r2SCAN predicts that the 11 O atoms (those within 4 Å of the defect) at an O vacancy (charge +2; the missing O was bonded to 1 In, 1 Ga and 2 Zn; nearest metals In at 2.2 Å, Zn at 2.6 Å, Zn at 2.8 Å, Ga at 2.9 Å and Zn at 3.0 Å) in amorphous indium gallium zinc oxide with an atomic ratio of In:Ga:Zn = 5:1:6 (remark: not checked against measurements; a learned potential made the glass; the structure isn't a minimum in HSE06; without the cell's charged background, about 0.2 eV higher per unit of positive charge) has a site-averaged initial-state O 1s CLBE shift relative to the same sites without the defect of 0.11 eV.
r2SCAN gives the 12 O atoms (those within 4 Å of the defect) at an O vacancy holding one H (charge +1; as H on metal; the missing O was bonded to 2 In and 1 Ga; nearest metals In at 2.0 Å, In at 2.2 Å, Ga at 2.9 Å, Ga at 3.1 Å and Zn at 3.2 Å) in a-InGaZnO$_4$ at a low density of 5.53 g/cm³ (remark: not checked against measurements; a learned potential made the glass; without the cell's charged background, about 0.2 eV higher per unit of positive charge) a site-averaged initial-state O 1s CLBE shift relative to the same sites without the defect of 0.00 eV.
r2SCAN predicts that the 12 O atoms (those within 4 Å of the defect) at an O vacancy (charge 0; the missing O was bonded to 1 In and 2 Ga; nearest metals Ga at 1.6 Å, In at 1.7 Å, Ga at 2.4 Å, Zn at 2.6 Å and In at 3.4 Å) in amorphous indium gallium zinc oxide with an atomic ratio of In:Ga:Zn = 3:1:1 (remark: not checked against measurements; a learned potential made the glass) has a site-averaged initial-state O 1s CLBE shift relative to the same sites without the defect of 0.00 eV.
r2SCAN predicts that the 11 O atoms (those within 4 Å of the defect) at an O vacancy (charge +2; the missing O was bonded to 2 Ga and 2 Zn; nearest metals Ga at 1.8 Å, Zn at 2.3 Å, Zn at 2.6 Å, Ga at 2.6 Å and Zn at 3.0 Å) in amorphous Ga-Zn oxide (Ga:Zn = 2:1) (remark: not checked against measurements; a learned potential made the glass; includes a lasting rearrangement of the glass; without the cell's charged background, about 0.2 eV higher per unit of positive charge) has a site-averaged initial-state O 1s CLBE shift relative to the same sites without the defect of 0.44 eV.